Calculated properties

outward diffusion of O at the Si/Ti-terminated TiSi(210) surface, axes b < c < a, 1.0 O atoms/nm², from its most stable site 2.15 to 4.3 Å deep to that up to 2.15 Å deep / RPBE + harmonic transition-state theory on rescaled rev-vdW-DF2 geometries and vibrations (remark: not checked against measurements) / base-10 logarithm of the rate constant in s⁻¹ at 200 °C: 9.5 / base-10 logarithm of the rate constant in s⁻¹ at 300 °C: 10.1 / base-10 logarithm of the rate constant in s⁻¹ at 400 °C: 10.5
near-surface F diffusion into the Si-terminated ZrSi2(021) slab, lattice axes ordered c < a < b, the least strongly bound of 4.9 F/nm² adsorbed atoms (3 per cell), the others staying on the surface, from its preferred surface site down to its preferred site in the top 2.58 Å / RPBE + harmonic transition-state theory on rescaled rev-vdW-DF2 geometries and vibrations (remark: not checked against measurements; the saddle leads to a state with another adatom moved) / base-10 logarithm of the rate constant in s⁻¹ at 200 °C: -27.9 / base-10 logarithm of the rate constant in s⁻¹ at 300 °C: -20.9 / base-10 logarithm of the rate constant in s⁻¹ at 400 °C: -16.0
a-SiC:H with 42 at.% H (modeled as Si40C44H60), reaction Si-C + HCl → Si-Cl + H-C of one molecule with one Si-C bond, one 1.88 Å Si–C bond picked for a low transition state, attacked Si bonded to 3 C and 1 Si, leaving C bonded to 2 H and 2 Si at 111°, 111° and 112° to the bond / transition-state theory on r²SCAN+rVV10 (remark: not checked against measurements; the glass is a bond-switching model; may be several orders of magnitude too high; no tunnelling or back reaction) / log10(k/s⁻¹) at 25 °C, with the molecule already next to the bond: -4.4 / decadic logarithm of the rate in s⁻¹, normalised per bond, with the dissolved molecules in equilibrium with 1 bar of gas at 25 °C: -6.2
outward B diffusion step at the Ti5Si3(0001) surface terminated by Si and Ti, B coverage 2.1 nm⁻², lowest-energy subsurface site (depth ≤ 2.15 Å) → lowest-energy adsorption site / rev-vdW-DF2 + harmonic transition-state theory (remark: not checked against measurements) / base-10 logarithm of the rate constant in s⁻¹ at 200 °C: -13.3 / base-10 logarithm of the rate constant in s⁻¹ at 300 °C: -8.7 / base-10 logarithm of the rate constant in s⁻¹ at 400 °C: -5.5
near-surface diffusion of atomic O into the Ti(0001) slab, oxygen at 1.9 atoms per nm², moving from its lowest energy minimum at depths up to 2.15 Å to its lowest at depths of 2.15 to 4.3 Å / BEEF-vdW + harmonic transition-state theory on rescaled rev-vdW-DF2 geometries and vibrations (remark: the same calculation in rev-vdW-DF2 missed its lab check; magnetic, but relaxed without spin; a lower route may have been missed) / base-10 logarithm of the rate constant in s⁻¹ at 200 °C: -1.7 / base-10 logarithm of the rate constant in s⁻¹ at 300 °C: 0.9 / base-10 logarithm of the rate constant in s⁻¹ at 400 °C: 2.7
outward diffusion of O at the Mo/Si-terminated tetragonal MoSi2(110) surface, 1.9 O atoms/nm², from its most stable site 2.15 to 4.3 Å deep to that up to 2.15 Å deep / BEEF-vdW + harmonic transition-state theory on rescaled rev-vdW-DF2 geometries and vibrations (remark: not checked against measurements) / base-10 logarithm of the rate constant in s⁻¹ at 200 °C: 5.0 / base-10 logarithm of the rate constant in s⁻¹ at 300 °C: 6.5 / base-10 logarithm of the rate constant in s⁻¹ at 400 °C: 7.5
inward diffusion of N at the Ru(10-11) surface, the most weakly bound atom of an adsorbed layer of 10.6 N atoms/nm² (7 per cell), with the others left on the surface, from its most stable site up to 2.15 Å deep to that 2.15 to 4.3 Å deep / RPBE + harmonic transition-state theory on rescaled rev-vdW-DF2 geometries and vibrations (remark: not checked against measurements) / base-10 logarithm of the rate constant in s⁻¹ at 200 °C: -1.4 / base-10 logarithm of the rate constant in s⁻¹ at 300 °C: 1.1 / base-10 logarithm of the rate constant in s⁻¹ at 400 °C: 2.9